Calculated properties

tetragonal Cs3Ca2Cl7 [I4/mmm] by DFT-HSE06 -> calculated band gap Eg 6.5 eV
monoclinic CrF2 [P21/c], element: Cr by r2SCAN+U+V (U and V by linear response) -> Eg (r2SCAN+U+V) 3.87 eV
orthorhombic BaSr2F6 [Immm] by PBE0 -> average volume per atom 17 Å^3/atom
rhombohedral K2YScSe4 [R-3m] by DFT-HSE06 -> calculated band gap Eg 2.5 eV